First-principles data

| crystal | space group | case | functional | remark | result |
|---|---|---|---|---|---|
| the reaction Al(CH3)3* → Al(CH3)2* + CH3* on Al-terminated γ-TiAl(110) precovered with 8.8 Cl per nm² | - | 1.37 nm² cell | harmonic transition-state theory on RPBE//rev-vdW-DF2 | the surface itself rearranges; the layer rearranges into a lower form than its reference; an adsorbed state may be short-lived; the layer has a lower arrangement that the search missed; counts from the reactant's rearranged layer; the search may have missed a lower arrangement of the layer; may include a further rebuilding of the surface; the layer is metastable; the reactant is unbound in this method, so this means little | log10(kf/s⁻¹) at 200 °C 7.6; log10(kf/s⁻¹) at 300 °C 8.5; log10(kf/s⁻¹) at 400 °C 9.1 |
| a-InZnO (In:Zn = 1:5) | - | O atom (bonded to 4 Zn at 1.88 to 2.03 Å), defect-free, melt-quenched sample 4 | LAK on r²SCAN geometries | such values missed their lab check; a learned potential made the glass | C_Q(¹⁷O) -1.43 MHz |
| a-GaZnO (Ga:Zn = 5:1) | - | O atom (bonded to 2 Ga and 1 Zn; 3.10 Å from the defect) at an O vacancy (charge +2; the missing O was bonded to 2 Ga and 2 Zn; nearest metals Ga at 2.2 Å, Ga at 2.4 Å, Zn at 2.5 Å, Zn at 2.8 Å and Ga at 3.4 Å) | r2SCAN | not checked against measurements; a learned potential made the glass; without the cell's charged background, about 0.2 eV higher per unit of positive charge; with the core hole its sign may differ | initial-state contribution to the O 1s binding energy shift from the average over O atoms in the defect-free film 0.22 eV; O 1s binding energy shift without final-state effects, relative to the same atom in the absence of the defect 0.32 eV |
| Si3Ge (P-4m2) with Pb on 3.12% of the Ge sites (3.8×10²⁰ cm⁻³) | - | ordered alloy, periodic array of neutral dopants, at the undoped r2SCAN lattice, no spin-orbit coupling | LAK on r²SCAN geometries | not checked against measurements | v_doped/v_undoped (conduction band velocity, supercell folding corrected, at the filling level for one electron per dopant) 1.01; Bloch spectral weight of the unfolded CB where EF would lie if each dopant donated one electron 99 %; lead admixture in the conduction band at the level reached if each dopant gave one electron 2.0 %; contribution of the replaced host atom to the conduction band before doping, at the Fermi level for one electron per dopant 1.3 % |
| Nb4N3 | I4/mmm, No. 139 | F at a vacancy trap on the N sublattice, symmetry-distinct N site of lowest energy, F–Nb coordination number 6, vacancy creation included, F2 gas and elemental N as reservoirs | r2SCAN | not checked against measurements | E_sol (no ZPE) 0.35 eV; ZPE-corrected solution energy 0.37 eV |
| bare Au(111) | - | ordered monolayer of the phosphonic acid C7H9O3P (R-PO(OH)2 → RPO3H* + ½ H2, R = benzyl), 3.92 molecules per nm², 2 per cell | optB88-vdW on rev-vdW-DF2 geometries | this kind of calculation missed its lab check; such changes were mostly too negative; noisy by about 0.05 eV; without the herringbone reconstruction | work function shift relative to the uncoated surface -0.63 eV |
| an O vacancy near the interface of nitrided SiO2 on 4H-SiC(11-20) | - | 2.0 Å into the amorphous SiO2 from interface 1, at a site bonded to 2 Si | TASK | one site in one model; the same calculation in HSE06 missed its lab check | effective correlation energy U (negative for negative-U behavior), charge state +1 -1.25 eV |
| Rh (elemental rhodium) | Fm-3m, No. 225 | adsorbed C* on the (111) facet, (332) vicinal, no reconstruction, step B (close-packed, triangular microfacet), 12.3 Å terraces, 1 C/8.0 Å of step | RPBE on rescaled PBEsol geometries | the same calculation in r2SCAN+rVV10 missed its lab check; a single point with large forces left, so relaxing it would change the energy | terrace-to-step segregation energy (lowest-energy site on each, positive for enrichment at steps) 0.26 eV; change in step formation energy per unit length when C moves from a terrace site to a step site -32 meV/Å; log₁₀(θ_step/θ_terrace) for the most favorable step and terrace sites in the dilute Boltzmann limit at 25 °C 4.4; log₁₀(θ_step/θ_terrace) for the most favorable step and terrace sites in the dilute Boltzmann limit at 200 °C 2.7; log₁₀(θ_step/θ_terrace) for the most favorable step and terrace sites in the dilute Boltzmann limit at 400 °C 1.9 |
| HfO2 (hafnium(IV) oxide) | Pca21, No. 29 | Sc dopant on a Hf site (ScHf), charge +1, spin 1, about C1 symmetry, nucleus: O with 3 Hf at 2.02 to 2.22 Å, 2.57 Å from the atom with the most spin | HSE06 | a lower, rearranged state exists; the electron may be partly the host's own | atomic p spin population ρp (PAW sphere) 0.077 electrons |
| clean Mo(100) + 10.1 F/nm² | - | recoil ejection of Mo from the surface, outward normal kick of 9.609 eV, Mo site with 9 Mo-Mo and 2 Mo-F bonds to the surface, 1.43 Å down from the uppermost atom, 0.79 nm² surface cell at 0 K, one trajectory | r²SCAN molecular dynamics | - | PE gain (t = 119.91 fs) 6.63 eV; PE gain (t = 149.33 fs) 8.06 eV; PE gain (t = 188.56 fs) 8.30 eV |
| initially unpassivated silver (111) surface with hydrogen adsorbed to an areal density of 10.4 atoms/nm² | - | reaction H(g) → H(surface), 0.86 nm² supercell | r²SCAN+rVV10 | this method missed its lab check | mean energy of reaction for building up this coverage from zero -2.24 eV |
| 16-formula-unit rock-salt MgO supercell with 2 Li_Mg and 2 F_O | - | lowest arrangement found, stress-free, space group Fmmm, pseudocubic axes a ≤ b ≤ c | LDA | not checked against measurements | unit-cell edge length a 4.149 Å; b lattice parameter 4.157 Å; c-axis length 4.157 Å; formula-unit volume 17.93 Å3 |
| rock-salt MgO with 4 Ga for Mg and 2 Mg vacancies in 16 formula units | - | lowest arrangement found, stress-free, space group C2/m, pseudocubic axes a ≤ b ≤ c | LDA | the same calculation in PBEsol on the r2SCAN+rVV10 structure missed its lab check | ε∞,aa 3.37; clamped-ion permittivity along the b axis 3.39; electronic (ion-clamped) permittivity along c 3.47 |
| interstitial O in the Al2O3/Si(001) interface region | - | 0.6 Å into the Si from interface 2, the lower (001) face of Si against Al2O3, bonded to 2 Si at charge 0, bonded to 2 Al at charge -2 | HSE06 | one site in one model; one charge is only metastable; not converged with the cell's size; its depth differs with its charge; this method missed its lab check | ε(0/-2) − E_VBM, a-Al2O3 4.76 eV; CTL (0/-2) depth below the a-Al2O3 CBM 0.68 eV |
| BN | F-43m | Si on B's site next to a vacancy of B, charge +1, spin 3/2, about Cs symmetry, nucleus: N with 2 B at 1.52 Å and 1 Si at 1.65 Å, 2.6 Å from the atom with the most spin | r²SCAN on HSE06 geometries | - | e²Qq/h (¹⁴N) -0.71 MHz; net spin within the atom's Voronoi cell 0.307 electrons |
| anatase TiO2 (I41/amd) containing 1.8×10²¹ cm⁻³ substitutional Ta on Ti sites (6.25% site fraction) | - | neutral dopants arranged periodically, fixed undoped r2SCAN cell, without spin-orbit interaction | r2SCAN | not checked against measurements | Fermi level position with respect to the conduction band edge (EF − Ec) 0.458 eV |
| H:Si0.5Ge0.5(100)-(2×1) with both atoms of every dimer singly H-terminated | - | Ti atom (in C6H18N3Ti; bonded to 3 N, and to Si of the surface) of the adsorbed product of the step Si-H* + Ti(NMe2)4 → Si-Ti(NMe2)3* + HNMe2, at a coverage of 0.82/nm² | HSE06 ΔSCF on r²SCAN+rVV10 geometries | not checked against measurements; one random arrangement of the alloy; the product may have lower forms; less sure for a transition metal in a compound | core-level Ti 2p3/2 binding-energy shift (relative to Ti bonded to 4 N in gaseous Ti(NMe2)4) -0.50 eV |
| GaAs (gallium monoarsenide) | - | vacancy–S complex (VGa–SAs), charge 0, spin 1, about Cs symmetry, nucleus: As with 4 Ga at 2.45 to 2.48 Å, 4.11 Å from the atom with the most spin, mean of 2 alike | r²SCAN on HSE06 geometries | the ground state is unsure; the isotropic part lacks core polarization; in a test radical the isotropic part was over 25% off the all-electron value | Fermi contact hyperfine constant of ⁷⁵As 15.5 MHz; axial hyperfine interaction parameter b for ⁷⁵As (where A∥ = a + 2b) 8.26 MHz |
| the reaction CH3OH* → CH3O* + H* on Ir(111) precovered with 1.9 hfac per nm² | - | 1.61 nm² cell, hfac: hexafluoroacetylacetonate | harmonic transition-state theory on RPBE//rev-vdW-DF2 | the barrier may be too high, as the path starts above the reactants' lowest state; the reactant is unbound in this method, so this means little | log10(kf/s⁻¹) at 200 °C 1.9; log10(kf/s⁻¹) at 300 °C 3.8; log10(kf/s⁻¹) at 400 °C 5.2 |
| beta-trisilicon tetranitride | - | P–Hf complex (PSi–HfSi), ground-state structure at each charge state q | HSE06 | not checked against measurements | minimum eigenvalue of the elastic dipole tensor P(q = -3), electron chemical potential at the VBM (positive for a defect that expands the host) 9.7 eV; second-largest principal value of the elastic dipole tensor Pij at q = -3 with the Fermi level at the valence band edge (positive sign for expansion) 24.9 eV; largest eigenvalue of the defect force-dipole tensor at charge -3, with the Fermi level at the valence band edge (positive when the defect expands the lattice) 35.4 eV |
| the reaction Ni(CH2CHCH2)(Cp)* → Ni(cyclo[CCHCHCHCH])(CH2CHCH2)* + H* on Ni/Si-terminated NiSi(111) precovered with 4.3 I per nm² | - | 1.16 nm² cell | optB88-vdW//rev-vdW-DF2 | the same calculation in rev-vdW-DF2 missed its lab check on clean surfaces' barriers; the barrier may be too high, as the path starts above the reactants' lowest state; the layer rearranges into a higher form than its reference, and a lower one may exist; it binds differently on the clean surface | transition-state destabilisation relative to the clean surface, both energies referenced to the gas (positive = less stable) 0.82 eV |
| In-Ga-Zn oxide (amorphous, 3:1:1 metal atomic ratio) | - | O atom (bonded to 3 In and 1 Ga at 1.86 to 2.32 Å), defect-free, melt-quenched sample 8 | r²SCAN with semicore states | such values missed their lab check; a learned potential made the glass | C_Q(¹⁷O) -2.97 MHz |
| Hf on Mo's site in a stack of amorphous Al2O3 between Mo(110) electrodes with 6.2 more O per nm² | - | in the electrode's outer plane at interface 1, at a site bonded to 6 Mo + 3 O, 8.9×10¹³ per cm² | PBEsol | one site in one model; only its sign was checked against measurements | ΔΦe, positive for increasing effective work function -0.03 eV |
| bulk CuBr crystal | F-43m | etch reaction CuBr(s) + pyridine(g) → CuBr(py)(g) (py = pyridine) | r²SCAN+rVV10 | - | ΔE_rxn per atom removed (overall reaction) 0.40 eV |